Simulation summary

With TASK, we obtain for neutral interstitial copper (Cu_i) in InAl4As4Sb (R3m) (40-atom simulation cell) (remark: doubtful: the moment doesn't fit the electron count, so bands are partly filled on this k-mesh) a total spin moment ms of the cell of 0.571 Bohr magnetons and a maximum local spin moment of 0.100 Bohr magnetons.